Calculated properties

intermetallic Ta2Mn (I4/mmm) by rMS-RPBEl -> volume 15 Å³/atom
PCl5 (P21/c) by evGW@r2SCAN -> theoretical lowest direct band-gap energy E_dir 6.268 eV